DFT results

When a (100)-oriented surface of Ge₂MoRu (#4) (9.8 Å thin film) is calculated with PBEsol, the specific surface energy is 2.28 J/m².
When the V_Mn× defect in GeMnSc₂Te₅ (#156) (36-atom host supercell, chemical potentials taken from the elemental phases) is calculated with LDA (remark: doubtful: it includes the strain energy of another functional's geometry), the formation energy is -0.75 eV.
In experiments on LiCl (Fm-3m), the formation enthalpy is -408.7 kJ/mol (298.15 K). When rock-salt lithium chloride (#225) is calculated with r²SCAN+D3(BJ), the enthalpy of formation is -2.15 eV atom⁻¹.
We ran PBEsol on HfN₄Ti₂Zr (#12) and found that its average DOS within approximately ±0.4 eV of the Fermi level is 0.381 states/eV per atom and its mixing energy relative to ZrTi₃N₄ and ZrHf₃N₄ in the C2/m structure is 10.22 meV atom⁻¹.
We ran PBE on Si substituting for N in wurtzite AlN (P63mc) (1 in 18) and found that its cell parameter a is 3.169 angstrom, its lattice parameter c is 5.131 angstrom, its average distance from the impurity site to the 4 nearest atoms is 2.272 angstrom and its relative change in volume per atom is 4.943 %.
We ran PBEsol on the (110) surface of CsTlClI (P4mm) (7.0 Å film) and found that its calculated bandgap energy is 3.37 eV.
We ran MACE-MPA-0 (machine-learned potential) on AlGaNP (#160) and found that its atomic volume is 15.9 Å3/atom.
When Fe₂SeTe (#187) is calculated with BLYP (remark: doubtful: it includes the strain energy of another functional's geometry), the enthalpy of formation is 0.19 eV atom⁻¹.
We ran CHGNet 0.3.0 (machine-learned potential) on a sheet of In6Te5S (remark: doubtful: the cell and its end members may not have kept one structure) and found that its alloy formation energy referenced to the corresponding InTe and InS sheets is 2.402 meV atom⁻¹.
When the (010) surface of Pb3Se2Te (P21/m) (6.6 Å film) is calculated with HSE06@PBE, the electron affinity χ is 3.87 eV.
We ran HSE06+D3(BJ) on a (11-20)-oriented surface of Al₄AsP₃ (#160) (9.8 Å thin film) and found that its calculated bandgap energy is 1.62 eV.
We ran r²SCAN on a (11-20)-oriented surface of millerite (nickel monosulfide) (14.1 Å thin film) (remark: doubtful: it includes the strain energy of another functional's geometry) and found that its specific surface energy is 0.66 J/m².
We ran r²SCAN+rVV10 on Cd₅S₂Se₂Te (#119) (remark: doubtful: it includes the strain energy of another functional's geometry) and found that its enthalpy of formation is -0.70 eV atom⁻¹.
When a (110)-oriented surface of xenotime-type lutetium orthophosphate (4.8 Å thin film) is calculated with PBE+D3, the electron affinity χ is 2.94 eV.
When a neutral Sc-on-Y antisite (site 2 of 2) in Y2ScInN4 (R3m) (32-atom cell) is calculated with PBEsol, the average outward displacement of the defect's nearest neighbors is -0.062 angstrom and the max. displacement of host atoms is 0.068 angstrom.
When a (110)-oriented surface of CdNa₂Si (#216) (7.4 Å thin film) is calculated with PBE (remark: doubtful), the average DOS within approximately ±0.2 eV of the Fermi level is 0.270 states/eV per atom.